First-principles data

Crystal & Space group & Theory & Density of states within about 0.2 eV of the Fermi energy [states/eV per atom] \\
\hline
Pb$_5$P & R32 & SCAN & 0.503 \\